Simulation summary

r2SCAN-D4/SMD//B3LYP-D4 run on aqueous cleavage of the Si-O bond of Si(OH)-O at a corner of the prism Si6O9, on the edge between its two triangles, whose other corners bear H (a cluster model of SiO2) by F⁻, 3 added explicit waters, c(etchant) = 1 mol/L, along the associative path (remark: this method missed its lab check; the change with temperature is unreliable) finished: log10(k_Eyring/s⁻¹) per bond at 80 °C with 1 mol/L etchant = 3.5
LC-ωPBE-D3(BJ)/SMD//B3LYP-D4 run on aqueous reaction HF + H4F2O3Si3 (SMILES F[Si]1(F)O[SiH2]O[SiH2]O1) → SiF3(OSiH2OSiH2OH), undissociated species, c = 1 mol/L, pure H2O as implicit solvent only (remark: checked against only a few measurements; the continuum hydrates HF too weakly) finished: ΔG_rxn at 25 °C = -7.0 kJ mol⁻¹
rev-vdW-DF2 run on the reaction Ta((CH3)3CN)(N(CH3)2)2(NH)* → Ta((CH3)3CN)(HN(CH3)2)(N(CH3)2)N* on N-terminated ε-TaN(10-11) (remark: this method puts whole depositions too far uphill) finished: energy of reaction with all species adsorbed separately = -0.10 eV
HSE06 ΔSCF on r2SCAN+rVV10 geometries run on gaseous (3-aminopropyl)triethoxysilane (APTES), C atom (bonded to 2 H, C and Si), isolated-molecule calculation finished: C 1s CEBE (vs. vacuum, calibrated to one measured line) = 289.51 eV, carbon 1s core-electron binding energy shift (ΔCEBE) from C bonded to 4 H in gaseous CH4 = -1.33 eV
RPBE-D3//r2SCAN+rVV10 run on N2H4 on Si0.5Ge0.5(100)-(2×1):H, one H on every dimer atom, molecularly adsorbed at 0.82 per nm² (remark: not checked against measurements; one random arrangement of the alloy) finished: adsorption energy (negative if bound) = -0.29 eV
HSE06 on r2SCAN+rVV10 geometries run on Al:HfO2 (polar Pca2_1, 12.5% cation substitution, dopants clustered on adjacent sites, compensating vacancies on 3.12% of O sites), uniform P → −P switching, polar ↔ spacer layer conversion, unstressed Hf28Al4O62 cell finished: calculated E_g (at the transition state) = 5.41 eV
r2SCAN+rVV10 run on layered hexagonal (held flat) Al0.67Sc0.33N with O on 6.25% of anion sites and compensating vacancies on 2.08% of cation sites, no applied stress, one SQS realization with cell contents Al31Sc16N45O3 finished: cell volume divided by the number of cation sites = 21.77 Å³, ratio of lattice constants c/a = 1.249
ωB97M-V//ωB97X-D3(BJ) run on gas-phase dissociation TiMe4⁻ → TiMe3⁻ + CH3 (remark: not checked against measurements; a ground state's spin is unsure) finished: dissociation energy at 0 K = 2.90 eV
rev-vdW-DF2 run on W in place of one Mo atom 2.1 Å below the Mo(110) surface (remark: this method missed its lab check on pure metals) finished: substitutional energy of W at the Mo site (μ_W and μ_Mo from the pure solids) = 0.01 eV, energy of segregation from the corresponding site 4.4 Å deep to this site (negative if favorable) = 0.01 eV
HSE06 on r2SCAN geometries run on amorphous In-Ga-Zn oxide (In:Ga:Zn = 3:1:2), O atom (bonded to 1 In and 3 Zn; 3.30 Å from the defect) at an O vacancy holding one H (charge -1; as H on metal; the missing O was bonded to 3 In; nearest metals In at 1.5 Å, In at 2.2 Å, Ga at 2.5 Å, In at 2.7 Å and In at 3.5 Å) (remark: such values missed their lab check; a learned potential made the glass; it may ionize in a larger cell; metals trap two of the electrons, and in HSE06 such forms are almost never as stable as charge +1; includes a lasting rearrangement of the glass) finished: NQCC C_Q for ¹⁷O = 2.27 MHz
rev-vdW-DF2 on r2SCAN+rVV10 geometries run on single Sc adatom on a free-standing pristine 1T-PtSe2 monolayer (remark: the same calculation in r2SCAN+rVV10 missed its lab check; may not be converged) finished: saddle-point energy for passing through, measured from the free-atom limit = -4.03 eV
vdW-DF2 run on adsorbed H atom on the bare (0001) surface of rhenium, coverage of 0.95 × 10¹⁴ cm⁻² finished: shortest H_ads–Re_surf bond distance = 1.98 Å